Calculated properties

Formula & Case & Method & Remark & Reaction free energy at 25 °C [kJ mol⁻¹] \\
\hline
conversion of Si(CH3)3(NHSiH3) and H3PO4 to Si(CH3)3(OP(O)(OH)2) and SiH3(NH2) in aqueous medium & solutes in molecular (undissociated) form, 1 M in pure water, implicit solvation only & r2SCAN-D4/SMD//B3LYP-D4 & checked against only a few measurements & -49.7 \\